{"compound": "beta-Si3N4", "system": "B_Si–Va_N center, charge -1, spin 1/2, on the N site with 3 Si at a mean 1.73 Å, about Cs symmetry, nucleus: N with 3 Si at 1.73 to 1.74 Å, 4.49 Å from the atom with the most spin, mean of 2 alike", "method": "r2SCAN on HSE06 geometries", "remark": "this charge is never the stable one", "quadrupolar coupling constant CQ for nitrogen-14 [MHz]": -2.28, "net unpaired spin inside the atomic Voronoi polyhedron [electrons]": 0.005}
{"compound": "gas-phase reaction MoCpH(CO)3 → MoCpH(CO)2 + CO", "method": "ωB97M-V//PBE0-D3(BJ)", "remark": "this method missed its lab check; a ground state's spin is unsure", "bond-breaking enthalpy at 298 K [kJ/mol]": 200.6, "Gibbs energy change on reaction at 298 K and 1 bar [kJ/mol]": 156, "Gibbs energy change on reaction at 500 K and 1 bar [kJ/mol]": 125, "Gibbs energy change on reaction at 700 K and 1 bar [kJ/mol]": 95}
{"compound": "gallium zinc oxide (amorphous, 1 Ga per 2 Zn)", "system": "Zn atom (bonded to 4 O; 3.60 Å from the defect) at interstitial H (charge +1; as a hydroxyl; nearest metals Zn at 2.5 Å, Zn at 2.5 Å, Zn at 2.5 Å, Zn at 2.9 Å and Ga at 2.9 Å)", "method": "LAK on r2SCAN geometries", "remark": "such values missed their lab check; a learned potential made the glass", "⁶⁷Zn quadrupolar coupling constant C_Q [MHz]": -21.1}
{"compound": "isolated neutral Rb–Os atom pair", "system": "best candidate found for the electronic ground state", "method": "scalar-relativistic r2SCAN", "ε_HOMO(R = 0.35 Å) [eV]": -3.50, "ε_HOMO(R = 0.4 Å) [eV]": -3.94, "ε_HOMO(R = 0.45 Å) [eV]": -4.53, "ε_HOMO(R = 0.5 Å) [eV]": -4.27, "ε_HOMO(R = 0.6 Å) [eV]": -3.59, "ε_HOMO(R = 0.7 Å) [eV]": -3.52}
{"compound": "transition state of the gas-phase oxidative addition RhCp + CH4 → RhH(CH3)Cp", "system": "singlet channel, step 2 out of 2", "method": "ωB97X-D3(BJ)", "interatomic distance R(C-H) for the bond cleaved during the reaction [Å]": 1.40, "bond order (Mayer) of the C–H bond broken on going from reactants to products": 0.46, "r_Rh–C (bond formed during the reaction) [Å]": 2.15, "MBO of the Rh–C bond that forms in the reaction": 0.59, "r_Rh–H (bond formed during the reaction) [Å]": 1.59, "MBO of the Rh–H bond that forms in the reaction": 0.54}
{"compound": "isolated neutral H–He atom pair", "system": "pair energy minus the sum of the isolated-atom energies, lowest state found", "method": "scalar-relativistic Hartree-Fock", "remark": "not checked against measurements", "interaction energy at a separation of 0.05 Å [eV]": 468.7, "interaction energy at a separation of 0.07 Å [eV]": 306.8, "interaction energy at a separation of 0.1 Å [eV]": 188.0, "interaction energy at a separation of 0.125 Å [eV]": 134.5, "interaction energy at a separation of 0.15 Å [eV]": 100.3, "interaction energy at a separation of 0.2 Å [eV]": 60.37}
{"compound": "low quartz (SiO2)", "system": "Pb_Si, most stable configuration of each charge state", "method": "HSE06", "remark": "not checked against measurements", "lowest principal elastic dipole moment at charge 0 (positive sign: defect expands the lattice) [eV]": -0.6, "intermediate eigenvalue of the elastic dipole tensor in charge state 0 (positive for lattice expansion) [eV]": 2.4, "elastic dipole tensor, max. principal value (q = 0, > 0 for expansion) [eV]": 6.8}
{"compound": "Nb (single atom) / free-standing pristine 1L GaSe", "method": "RPBE on r2SCAN+rVV10 geometries", "remark": "not checked against measurements; the top is a crossing of two electronic states; the highest hop lies on one face, not in the crossing", "ΔE‡ for passage through the sheet from the most stable site [eV]": 2.53}
{"compound": "N_O at the 180° domain wall on (100) in polar orthorhombic Hf0.5Zr0.5O2 (space group Pca2_1)", "system": "cations ordered in alternating (001) layers, wall conserving the tetragonal pattern and polar-layer registry, q = -1 defect on a 4-coordinate O site, (0.25, 0.25, 0.25) in the paraelectric parent cell, one per 51 Å² of wall, switching path with O inside its cation tetrahedron throughout", "method": "r2SCAN+rVV10", "remark": "not checked against measurements; depends on the cell's width", "Eb of the pristine domain wall (same wall area) [eV]": 0.281}
{"compound": "amorphous In-Ga-Zn-O (In:Ga:Zn = 4:1:1)", "system": "In atom (bonded to 5 O at 2.02 to 2.29 Å), defect-free, melt-quenched sample 1", "method": "LAK on r2SCAN geometries", "remark": "such values missed their lab check, which had only other elements; a learned potential made the glass", "nuclear quadrupole interaction constant C_Q(¹¹⁵In) [MHz]": -241}
{"compound": "Si(110), with one H on each top Si atom", "method": "r2SCAN+rVV10", "remark": "a thin slab's edges, which may be those of its other face", "valence band maximum relative to vacuum [eV]": -4.82, "E_CBM (vs. vacuum) [eV]": -3.59}
{"compound": "HF adsorbed on Ni-terminated δ-Ni2Si(100) (axes b < a < c)", "method": "detailed balance with unit sticking on rev-vdW-DF2", "remark": "this method missed its lab check on binding energies", "log₁₀ of the desorption rate coefficient in s⁻¹ at 200 °C": 11.5, "log₁₀ of the desorption rate coefficient in s⁻¹ at 300 °C": 11.9, "log₁₀ of the desorption rate coefficient in s⁻¹ at 400 °C": 12.2}
{"compound": "gaseous AcOnBu", "system": "name: butyl acetate", "method": "ωB97M-V//ωB97X-D3(BJ)", "cation relaxation energy (E_rearranged − E_neutral geometry) [eV]": -1.27}
{"compound": "bare NiAl (110) substrate", "system": "surface Al atom (bonded to 6 Ni and 3 Al, and to F of the adsorbate; 0.2 Å above the adsorbate-free surface's top heavy atom) beside reacted ClF3 (split into Cl (on Al and Ni) and 3 × F (on Al)), surface concentration Γ = 1.08 nm⁻²", "method": "PBEsol ΔSCF on r2SCAN+rVV10 geometries", "remark": "its lab check passed, but had no case like this; other products may be lower", "Al 2p3/2 CLS relative to the substrate component [eV]": 0.18}
{"compound": "bare MgO(100)", "method": "HSE06//r2SCAN+rVV10", "remark": "a thin slab's edges, which may be those of its other face", "valence band maximum relative to vacuum [eV]": -6.10, "E_CBM (vs. vacuum) [eV]": -1.22}
{"compound": "zinc-blende Si0.5Ge0.5", "system": "W_Si, ordered compound, not a random alloy, M_tot(q = 0) = 2 μB, M_tot(q = -1) = 1 μB", "method": "DD-r2SCAN + one-dimensional multiphonon theory with HSE06 coupling", "remark": "the same atoms are lower as another defect; the spin is unsure; such values missed their lab check badly, and real capture can be far faster", "direct NMP electron capture cross section, 300 K, charge state 0 [cm²]": 1.1e-15}
{"compound": "SiCl* dissociation to Cl* and Si* on the Ir(111) surface", "method": "r2SCAN+rVV10//rev-vdW-DF2", "remark": "the same calculation in rev-vdW-DF2 missed its lab check", "barrier height from the adsorbed reactant to the transition state [eV]": 1.12}
{"compound": "AlN (10-10) surface, NH2:Al = 1:1 and H:N = 1:1 in the top layer, NH2 on Al and H on N", "system": "reaction N-H* + WF6 → N-WF5* + HF (first ligand exchange), A = 0.93 nm² per surface cell", "method": "HSE06-D3(BJ)//r2SCAN+rVV10", "remark": "not checked against measurements; other bonds change too", "reactant adsorption energy (negative if bound) [eV]": -1.45, "reaction energy from separated reactants to separated products [eV]": -1.38, "reaction energy ΔE, separated reactants → adsorbed products (before desorption) [eV]": -1.79, "desorption energy E_des (gaseous product) [eV]": 0.41}
{"compound": "pristine Ru(0001)", "system": "reaction Hf(NMe2)4 → C8H23HfN4* + H* (by C-H scission; Hf(NMe2)4 = tetrakis(dimethylamido)hafnium) at a full inhibitor layer of N,N-dimethylaniline (bound by PhNMe2 → C8H10N* + ½ H2; 1.9 per nm²), less one molecule per cell,, in-plane cell area 1.57 nm², pressure of the gas 10 Pa", "method": "transition-state theory on optB88-vdW//r2SCAN+rVV10", "remark": "not checked against measurements; with estimated vibrations", "Arrhenius activation energy of the surface reaction starting from the adsorbed state at 250 °C [eV]": 0.46, "log10 of the rate constant from the adsorbed state in s⁻¹ at 250 °C": 8.7, "base-10 logarithm of the reverse rate coefficient in s⁻¹ at 250 °C": 7.1, "log10 of the probability of reaction per gas-surface collision at 250 °C": 0.0}
{"compound": "ordered Hf0.5Zr0.5O2", "space_group": "No. 65", "system": "Zn_Zr", "method": "HSE06", "highest stable charge q [e]": 3, "lowest stable charge state [e]": -2}
{"compound": "metathesis reaction SiH2Cl2 + SiH2I2 → SiHCl2I + SiH3I in the gas phase", "method": "transition-state theory with Eckart tunneling on PW6B95-D3(BJ)//ωB97X-D3(BJ)", "remark": "not checked against measurements", "log10 of the bimolecular rate constant in cm³/(molecule·s) at 100 °C (high-pressure limit)": -37.2, "log10 of the bimolecular rate constant in cm³/(molecule·s) at 200 °C (high-pressure limit)": -32.4, "log10 of the bimolecular rate constant in cm³/(molecule·s) at 300 °C (high-pressure limit)": -29.3, "log10 of the bimolecular rate constant in cm³/(molecule·s) at 400 °C (high-pressure limit)": -27.1}
{"compound": "Si2Cl6 on an initially clean (100) surface of TiN", "system": "adsorbed without dissociation, 0.86/nm²", "method": "r2SCAN+rVV10", "remark": "partly dissociated, with a bond stretched by over 18%", "adsorption-induced deformation energy of the surface [eV]": 1.28, "E_def(adsorbate) [eV]": 6.00, "interaction energy between the deformed adsorbate and the deformed surface [eV]": -10.31, "nonlocal dispersion contribution to the adsorption energy [eV]": -0.95}
{"compound": "thermal ALD of RuAl on Al-terminated RuAl(100) from [RuCl2(CO)3]2, then Al(N(CH3)2)3, then H2", "system": "doses: 10 Pa for 2 s then 100 Pa for 10 s then 100 Pa for 10 s, with 5 s purges", "method": "a mean-field microkinetic model on RPBE//rev-vdW-DF2 (worse than guessing on published processes)", "remark": "this model missed its lab check; growth from the precursor alone may be false; the model has no sink for the precursor's carbon, so any that stays limits growth; no growth of RuAl, with solid C favoured; that may be false, as this functional puts deposition too far uphill", "net areal density of Al atoms added per cycle at 100 °C [atoms/nm²]": 0.00, "net areal density of Ru atoms added per cycle at 100 °C [atoms/nm²]": 0.00}
{"compound": "perovskite polymorph of CaTiO3", "system": "(001) film clamped to the lattice of SrRuO3, space group Pmn21, pseudocubic axes a ≤ b, single domain at 0 K and fixed strain", "method": "LDA", "remark": "the same calculation in r2SCAN+rVV10 missed its lab check; the cell is polar, so this may be a frozen ferroelectric's response; r2SCAN+rVV10 overestimates undoped CaTiO3's permittivity", "average static permittivity ⟨εs⟩": 62.3, "static dielectric constant perpendicular to the film": 60.6, "εs along a": 63.2, "static κ along the b axis": 63.2, "static εr along c": 60.6}